Computed values

| Formula | Case | Method | Remark | Result |
|---|---|---|---|---|
| interstitial H in amorphous Ga-Zn oxide (Ga:Zn = 1:2) | 156-atom sample no. 1 | HISS | a learned potential made the glass; not checked against measurements | transition level below conduction band (+1/-1, between each charge's most stable site, counting only the hydride at -1) 0.10 eV; transition level below conduction band (+1/-1, between each charge's most stable site) 0.10 eV |
| F on O's site in amorphous InGaZnO4 of low density (5.53 g/cm³) | at an O site originally bonded to Ga at 1.85 Å, Zn at 1.87 Å, Zn at 1.97 Å | HSE06 hybrid DFT | a learned potential made the glass; not checked against measurements; one site in one model; includes a lasting rearrangement of the glass | transition level below conduction band (+1/-1) -0.87 eV |